DFT results

crystal  system  method  remark  result
InGaZnO4 in the amorphous phase  Zn atom (bonded to 5 O at 1.99 to 2.21 Å), pristine, quenched model 5  r²SCAN with semicore states  such values missed their lab check; a learned potential made the glass  ⁶⁷Zn quadrupole coupling C_Q (eQV_zz/h) 20.6 MHz
amorphous GaZnO_x (Ga/Zn = 1/2)  Zn atom (bonded to 4 O at 1.92 to 2.11 Å), pristine, quenched model 1  LAK on r²SCAN geometries  such values missed their lab check; a learned potential made the glass  ⁶⁷Zn quadrupole coupling C_Q (eQV_zz/h) 20.9 MHz
amorphous InZnO_x (In/Zn = 1/3)  Zn atom (bonded to 4 O; 3.45 Å from the defect) at interstitial H (charge -1; as a hydroxyl; nearest metals Zn at 2.3 Å, Zn at 2.3 Å, Zn at 2.4 Å, Zn at 2.5 Å and Zn at 2.7 Å)  HSE06 on r²SCAN geometries  such values missed their lab check; a learned potential made the glass; it may ionize in a larger cell; metals trap two of the electrons, and in HSE06 such forms are almost never as stable as charge +1; includes a lasting rearrangement of the glass  ⁶⁷Zn quadrupole coupling C_Q (eQV_zz/h) 16.2 MHz
amorphous GaZnO_x (Ga/Zn = 1/5)  Zn atom (bonded to 4 O at 1.89 to 2.10 Å) (the lower in coupling of 2 such), pristine, quenched model 2  r²SCAN with semicore states  such values missed their lab check; a learned potential made the glass  ⁶⁷Zn quadrupole coupling C_Q (eQV_zz/h) -20.3 MHz
amorphous In-Ga-Zn oxide (In:Ga:Zn = 5:1:3)  Zn atom (bonded to 5 O at 1.93 to 2.35 Å), defect-free, quenched sample 1  r²SCAN with semicore states  such values missed their lab check; a learned potential made the glass  ⁶⁷Zn quadrupole coupling C_Q (eQV_zz/h) -28.2 MHz
a-In–Ga–Zn–O with cation ratio In:Ga:Zn = 1:1:2  Zn atom (bonded to 4 O; 3.96 Å from the defect) at interstitial H (charge +1; as a hydroxyl; nearest metals Ga at 2.4 Å, Zn at 2.5 Å, Zn at 2.6 Å, Zn at 2.8 Å and Ga at 2.9 Å)  r²SCAN  such values missed their lab check; a learned potential made the glass  ⁶⁷Zn quadrupole coupling C_Q (eQV_zz/h) -29.0 MHz; asymmetry parameter of the nuclear quadrupole interaction 0.47
a-In–Ga–Zn–O with cation ratio In:Ga:Zn = 1:3:6  Zn atom (bonded to 4 O; 3.44 Å from the defect) at an O vacancy (charge +2; the missing O was bonded to 1 Ga and 3 Zn; nearest metals Zn at 1.9 Å, Zn at 2.4 Å, Ga at 2.8 Å, Zn at 3.0 Å and Zn at 3.1 Å)  HSE06 on r²SCAN geometries  such values missed their lab check; a learned potential made the glass  ⁶⁷Zn quadrupole coupling C_Q (eQV_zz/h) 17.9 MHz
amorphous GaZnO_x (Ga/Zn = 2/1)  Zn atom (neighbours O at 1.89, 1.91, 2.05 and 2.05 Å; nearest metal Ga at 2.80 Å; 3.63 Å from the defect) at an O vacancy (charge +2; the missing O was bonded to 2 Ga and 2 Zn; nearest metals Ga at 1.8 Å, Zn at 2.3 Å, Zn at 2.6 Å, Ga at 2.6 Å and Zn at 3.0 Å)  LAK on r²SCAN geometries  such values missed their lab check; a learned potential made the glass; includes a lasting rearrangement of the glass  ⁶⁷Zn quadrupole coupling C_Q (eQV_zz/h) -25.8 MHz; asymmetry parameter of the nuclear quadrupole interaction 0.73